Calculated properties

FeMnCdPb [P4mm] by GGA-PBEsol → theoretical density 10.27 g/cm^3, mean nearest-neighbour distance 2.813 Å, cell parameter a 3.416 Å, c lattice constant 5.962 Å, ⟨d_NN⟩ (Mn site, 14-fold coordination) 3.035 Å
Ta2CrN3 [P-62m] by GGA-PBEsol → theoretical density 11.88 g/cm^3, mean nearest-neighbour distance 1.980 Å, cell parameter a 5.058 Å, c lattice constant 2.875 Å, ⟨d_NN⟩ (Cr site, 3-fold coordination) 1.899 Å